Simulation summary

Task: estimate the PBE result for ScCu2GaO4 (space group P-3m1).
Answer: bulk elastic modulus 140 GPa

Task: estimate the PET-OMat-S (machine-learned potential) result for K3Mo2O7Cl (space group P63/mmc).
Answer: bulk elastic modulus 25 GPa

Task: estimate the r²SCAN result for ordered Nb0.5Ta0.5C (space group P4/mmm) (fixed ZrTaC2 cell).
Answer: bulk elastic modulus 240 GPa

Q: What does PBEsol give for NaSn3 (space group Pm-3m)?
A: The bulk elastic modulus is 44 GPa.